[r2SCAN] orthorhombic Li2MgSiS4 (space group Pmn21): volume = 20.1 Å³/atom
[r2SCAN] tetragonal Ta4NiGe (space group P4/mcc): spin polarisation of the current, negative for the minority spin = 0.0 %, lowest plasma frequency of any direction = 2.03 eV, highest plasma frequency of any direction = 3.19 eV, resistivity times mean free path = 22.1 10⁻¹⁶ Ω m², resistivity times mean free path, along the best axis = 14.8 10⁻¹⁶ Ω m², resistivity times mean free path, along the worst axis = 29.2 10⁻¹⁶ Ω m²